At the DFT-r2SCAN level, PrRhGe (space group Pnma, no. 62) shows an Im ε_inter at ħω = 0.5 eV of 54, an Im ε_inter at ħω = 0.75 eV of 50, an Im ε_inter at ħω = 1 eV of 39, an Im ε_inter at ħω = 1.25 eV of 25, an Im ε_inter at ħω = 1.5 eV of 16 and an Im ε_inter at ħω = 2 eV of 14.